Compound	Space group	System	Method	Remark	Calculated energy band gap [eV]	observed
vacancy-ordered double perovskite Cs2SnBr6	Fm-3m	-	HSE06@PBE	-	2.36	-
YScInN3	P-3m1	+3% biaxial strain in the (0001) plane, other dimensions held	PBE	-	0.72	-
MnP-type platinum monogermanide	-	-3.6% biaxial strain in the (001) plane	PBE	-	0.00	unstrained PtGe (B31, Pnma): band gap = 0 eV (a metal, no gap)
TaW2ReSe8	Pmm2	-0.8% uniaxial strain along [001]	PBE+D3(BJ)	-	0.00	-
Ga5AlP6	P3m1	-	TASK	-	2.31	-
Sn7ZnO8	Cm	-	HSE06@PBE	-	1.17	-
SnSiGe2O8	P-1	+0.5% biaxial strain in the (001) plane	HSE06@PBE	-	3.70	-
yttrium mononitride	P6_3/mmc	-	HSE06	-	1.69	YN (Fm-3m): band gap = 1.5 eV
Pt5RuGe2Si	Pm	+2% biaxial strain in the (100) plane, other dimensions held	PBEsol	-	0.00	-
ordered Cd0.5Hg0.5S	P-4m2	-	LDA	doubtful: the gap is so narrow that the bands may be crossed or inverted	0.07	-
Zr2S2SeTe	-	ultrathin sheet	HSE06	-	0.73	-
W2Mo2SeTe7	P3m1	-3% biaxial strain in the (0001) plane	rVV10	-	0.41	-
In2GaAl3As6	Cm	-	PBE+D3	-	0.50	-
PbSnSSe	Amm2	at 6 GPa	PBE0@PBE	-	1.28	-
rock-salt PbSe	Fm-3m	-	WC	-	0.34	band gap = 0.26 eV (NaCl type, at L)
MoSn2S2Se4	P-3m1	at 3 GPa	rSCAN	-	0.00	-